Computed values

[DFT (r2SCAN)] grain boundary diffusion of S along the Σ5 (210)[001] symmetric tilt grain boundary in fcc Cu (remark: this method missed its lab check): relative stability of substitutional S (energy above the lowest-energy S state there) = 0.00 eV, relative energy of the substitutional S–vacancy pair on Cu sites, referenced to the most stable S state there = 0.41 eV, energy of interstitial or interstitialcy S above the most favourable S configuration there = 0.35 eV